DFT results

Q: What does r²SCAN+rVV10 give for VSn₂InHg₄Rb₈Te₁₆ in P4̄2m, No. 111?
A: The shear modulus is 12 GPa and the Young's modulus (Y) is 30 GPa.

Q: What does r²SCAN give for SrZn2 in Imma?
A: The shear modulus is 16 GPa and the Young's modulus (Y) is 42 GPa.

Task: estimate the r²SCAN result for Yb3Ga2Si3O12 in Ia-3d.
Answer: shear modulus 84 GPa and Young's modulus (Y) 213 GPa

Task: estimate the r²SCAN+rVV10 result for Cs2Ru8Ir4Al7Ge3Si2 in I4/mmm.
Answer: shear modulus 51 GPa and Young's modulus (Y) 123 GPa